Simulation summary

undercoordinated Si site (three C neighbors, one dangling bond) to which F has been added near the boundary between SiO$_{2}$ and 4H-SiC(1-100), 0.3 Å into the 4H-SiC from interface 1 by r2SCAN (remark: one site in one model; the site was built around H, so may be tight; a lower structure may be missing; not checked against measurements) → binding energy (positive if bound) relative to interstitial F 5.1 Å into the 4H-SiC (Fermi level at the VBM of 4H-SiC) 5.60 eV, binding energy (positive if bound) relative to interstitial F 5.1 Å into the 4H-SiC (Fermi level at mid-gap of 4H-SiC) 6.52 eV, binding energy (positive if bound) relative to interstitial F 5.1 Å into the 4H-SiC (Fermi level at the CBM of 4H-SiC) 5.16 eV